Simulation summary

Task: estimate the r2SCAN result for ordered In0.25Ga0.25Al0.5P0.5As0.5 [Cm].
Answer: mean atomic volume 22.9 Å3/atom

Task: estimate the PBEsol result for Cs3RhF6 [R-3].
Answer: lattice parameter along the a axis 6.792 Å and lattice parameter c 15.62 Å

Q: What does GAM give for a (110) film of MgSc3Pd2 (about 12 Å thick)?
A: The density of electronic states g(E) within roughly 0.2 eV on either side of the Fermi level is 1.049 states/eV per atom.

Task: estimate the HSE06 result for Ti2Pd3Au4 [C2/m].
Answer: density of electronic states g(E) within roughly 0.4 eV on either side of the Fermi level 0.328 states/eV per atom

Task: estimate the r²SCAN+SOC result for BaZn2Si2(1 0 0) [I4/mmm] (4.4 Å thin film).
Answer: density of electronic states g(E) within roughly 0.2 eV on either side of the Fermi level 0.345 states/eV per atom

Task: estimate the HSEsol result for Ir4Ni2Pd3 [Immm].
Answer: mean atomic volume 13.2 Å3/atom

Q: What does r2SCAN give for Zr2GaSe3S [C2/m] (remark: doubtful: it includes the strain energy of another functional's geometry)?
A: The E_f is -1.30 eV per atom.

Q: What does WC give for a slab model of the (110) surface of MgYAuAg (about 7 Å thick, with mercury in place of the outermost silver)?
A: The calculated energy gap is 0.00 eV.

Q: What does PBEsol+D3(BJ) give for a slab model of the (110) surface of ordered SrMg0.5Zn0.5 (about 8 Å thick, with thallium in place of the outermost magnesium) (remark: doubtful)?
A: The density of electronic states g(E) within roughly 0.2 eV on either side of the Fermi level is 1.055 states/eV per atom.

Q: What does optB88-vdW give for LaRh2P2(1 0 0) [I4/mmm] (8.3 Å thin film) (remark: doubtful: it includes the strain energy of another functional's geometry)?
A: The surface energy per unit area is 1.55 J/m².

Q: What does PET-OMAD-S (machine-learned potential) give for Pt3Cu4Al(11-20) [R3m] (4.1 Å thin film)?
A: The surface energy per unit area is 1.89 J/m².

Q: What does mBEEF give for Mg6La3Zn3AsP8 [P-62m] (intermediate pair configuration) (remark: doubtful: it includes the strain energy of another functional's geometry)?
A: The E(pair) − E(isolated defects) is 0.012 eV.

Task: estimate the PBEsol result for MgV4AlC2(11-20) [P-6m2] (7.3 Å thin film).
Answer: surface energy per unit area 2.89 J/m²

Q: What does r2SCAN give for SrZnGe [P-6m2]?
A: The bulk modulus B_0 is 51 GPa.

Task: estimate the GAM result for S at the Se position (S_Se) (site 1 of 2) in Pd5Se4 [P2_1/c] (1-in-16 replacement) (remark: doubtful: it includes the strain energy of another functional's geometry).
Answer: substitution energy 0.13 eV

Q: What does HISS give for Ti2NiAu [P4mm]?
A: The calculated energy gap is 0.00 eV.

Task: estimate the HSE12s result for Sc5Co4Sn [P4/mmm].
Answer: calculated energy gap 0.00 eV

Task: estimate the LDA result for IrPt8(0 0 1) [I4/mmm] (5.8 Å thin film) (remark: doubtful: it includes the strain energy of another functional's geometry).
Answer: surface energy per unit area 2.80 J/m²

Q: What does N12 give for VNiGe(0 1 0) [P2_1/m] (12.1 Å thin film)?
A: The density of electronic states g(E) within roughly 0.2 eV on either side of the Fermi level is 0.796 states/eV per atom.

Task: estimate the PBEsol result for Sc5RhAu4(1 1 0) [P4/mmm] (4.7 Å thin film).
Answer: surface energy per unit area 1.27 J/m²

Task: estimate the r²SCAN+rVV10 result for Mn9SiGe2 [P-3m1].
Answer: magnetization M 2.27 μB per atom

Task: estimate the PET-OMAD-S (machine-learned potential) result for Rb2PdBr4Cl2 [I4/mmm] (remark: without LO-TO splitting).
Answer: highest-frequency Γ mode without LO–TO splitting 333 cm-1

Q: What does PBEsol give for Pt3Ag [R-3m]?
A: The density of electronic states g(E) within roughly 0.4 eV on either side of the Fermi level is 0.827 states/eV per atom.

Task: estimate the r2SCAN result for Sr3Au4Cu2(1 1 0) [C2/m] (8.3 Å thin film).
Answer: work function Φ 2.99 eV